Simulation summary

r²SCAN gives CaCo4Sc (F-43m) a Drude plasma frequency of 3.87 eV, an rms Fermi velocity ⟨v_F²⟩^(1/2) of 2.59 ×10⁵ m/s, a ρ_0λ product of 10.8 ×10⁻¹⁶ Ω m² and a transport spin polarization of 27 %.
r²SCAN gives Ag5Au4In (C2/m) a spectral reflectance R(λ) at 450 nm of 64 %, a spectral reflectance R(λ) at 550 nm of 77 %, a spectral reflectance R(λ) at 633 nm of 85 % and a spectral reflectance R(λ) at 650 nm of 87 %.
r²SCAN gives NbO8P2Tl (C2/m) a minimum phosphorus–oxygen bond distance d_min of 1.48 angstrom, a minimum niobium–oxygen bond distance d_min of 1.94 angstrom and a minimum thallium–oxygen bond distance d_min of 2.97 angstrom.
r²SCAN+rVV10 predicts that Se3Sr4 (R-3m) has a spectral reflectance R(λ) at 450 nm of 11 %, a spectral reflectance R(λ) at 550 nm of 18 %, a spectral reflectance R(λ) at 633 nm of 13 % and a spectral reflectance R(λ) at 650 nm of 13 %.